KY2CuS4 [Cmcm], (001) surface, ending in S over Y, from the bulk band edges | r2SCAN | ionization potential: 5.11 eV
M'-TmTaO₄, (010) surface plane, outermost layer 2 O, subsurface Tm, from the bulk band edges | r2SCAN (remark: 4f levels left out) | ionization potential: 8.07 eV
tetragonal Ta₄Rh₅Sb₅ (tantalum rhodium antimonide) [I4̄, tetragonal], (110) surface plane, outermost layer Rh, subsurface TaSb, from the bulk band edges | r2SCAN | ionization potential: 4.74 eV
Ca3AsBr3 [Pm-3m], (310) surface, ending in Br (out of CaAsBr) over half a plane of Ca2Br2, Br (out of CaAsBr) and Ca2Br2, from the bulk band edges | HSE06 | ionization potential: 5.10 eV
FeTiTaO6 [P42nm], (110) surface, ending in 3 O over Fe2Ti2Ta2O6, from the bulk band edges | HSE06 | ionization potential: 8.41 eV
In2O3 [Pbca], (001) surface, ending in O over In and O, from the bulk band edges | HSE06 | ionization potential: 7.02 eV; vs experiment: In2O3 (Ia-3): ionisation energy 8.15 eV
ScCrO3 [Pnma], (121) surface, ending in O over 2 O, O, O, Sc and Sc, from the bulk band edges | r2SCAN+U | ionization potential: 6.20 eV
HoHSe [P-6m2], (11-22) surface, ending in HoHSe over HoHSe, from the bulk band edges | r2SCAN (remark: 4f levels left out) | ionization potential: 4.32 eV
La3Gd5O12 [I212121], (011) surface, ending in GdO over O, from the bulk band edges | HSE06 | ionization potential: 5.43 eV
monoclinic CuGaTeS [Cc, monoclinic], (111̄) surface plane, outermost layer Cu, subsurface S, from the bulk band edges | HSE06 | ionization potential: 5.66 eV
orthorhombic ZnGeN2 [Pna21], (010) surface, ending in N over ZnGe, from the bulk band edges | HSE06 | ionization potential: 6.80 eV
cubic perovskite LaAlO₃, (210) surface plane, outermost layer half a layer of LaO, subsurface AlO₂, from the bulk band edges | r2SCAN | ionization potential: 5.54 eV